Calculated properties

compound, case, theory, remark, change in initial-state C 1s binding energy caused by the defect at one atom 6.3 Å from its centre [eV]
SiO2 on the polar faces of 4H-SiC, "C vacancy with 3 N in place of 3 Si beside it (charge +2; spin moment 1 μB; 3.7 Å into the 4H-SiC from the interface at the Si face (0001) of 4H-SiC; nearest its centre are C at 1.7 Å, Si at 2.1 Å and N at 2.4 Å) in a stack", PBEsol on HSE06 geometries, atoms' shifts narrowly missed their lab check; one small model of the interface; includes a wider rearrangement of the stack; atoms move off their sites, 0.41